monoclinic Al2In3As2Sb3 [Cm, no. 8]; HSE06; calculated band gap: 0.81 eV